First-principles data

RbInO4H4 (No. 82) was studied in DFT (r2SCAN), where its density equals 3.46 g/cc, its energy relative to competing phases equals 98 meV per atom and its cohesive energy per atom equals 3.69 eV atom⁻¹.

Within vdW-DF-cx, BaGe2Cl6 (No. 12) is found to have a net magnetization of 0.00 μ_B/atom.

Within DFT (r2SCAN), the (110) facet of Ru3LuC (No. 221) is found to have a γ_surf of 2.66 J/m^2.

CdSb2O6 (No. 162) was studied in optB86b-vdW, where its density equals 6.39 g/cc and its energy relative to competing phases equals -49 meV per atom.

Within RPBE with the computational hydrogen electrode, −1%-strained Pt(111) with a subsurface Ir monolayer is found to have an oxygen reduction reaction (ORR) overpotential of 0.586 V and an overpotential η of hydrogen evolution of 0.10 V.

Within DFT (PBE), the (001) surface of ReIr (Pmma) is found to have a γ_surf of 2.91 J/m^2.

W2BaRb2O8 (No. 15) was studied in DFT (r2SCAN), where its heat of formation equals -2.61 eV atom⁻¹.

Al22Ga24In2N48 doped with carbon and strained to +2% was studied in HSE (32% exact exchange) with Kumagai-Oba charge correction, where its depth of the (+/−) charge transition level equals 0.458 eV, its effective electron correlation energy U equals 0.852 eV and its optical ionization energy equals 1.70 eV.

AcPtIn (P-62m) was studied in DFT (r2SCAN), where its average volume per atom equals 25.8 A^3/atom.

Within a learned potential, on slabs that it relaxed and DFT didn't, YSbTe (No. 139) (face: (0 0 1)) is found to have an area-weighted surface energy of the Wulff shape (MLIP-relaxed slabs, no DFT relaxation) of 0.64 J/m^2, a relative area of the predominant {hkl} family on the equilibrium crystal shape (ECS), from MLIP-optimized slabs without DFT reoptimization of 37 %, a flatness of the Wulff construction from slabs optimized with a machine-learned interatomic potential and not with DFT of 1.2, an equilibrium morphology elongation (slabs optimised with an ML potential, not with DFT) of 1, a sphericity Ψ of the Wulff construction from slabs optimized with a machine-learned interatomic potential and not with DFT of 0.86 and an area fraction of {001} facets in the Wulff shape (MLIP-relaxed slabs, no DFT relaxation) of 31 %.

SnAl4Ba5O13 (No. 194) was studied in DFT (r2SCAN), where its heat of formation equals -3.01 eV atom⁻¹.

Within PET-OMat, on slabs that it relaxed and DFT didn't, β-B2O3 (Cmc21) is found to have a Wulff-averaged surface energy from slabs optimized solely with a machine-learned force field of 0.57 J/m^2, a Wulff area fraction of the predominant crystal form, from slabs optimized solely with a machine-learned interatomic potential of 35 %, a Wulff shape flatness (slabs relaxed with an MLIP only) of 1.4, a Wulff shape elongation (slabs relaxed with an MLIP only) of 1.19 and an equilibrium morphology sphericity from slabs optimized solely with a machine learning force field of 0.87.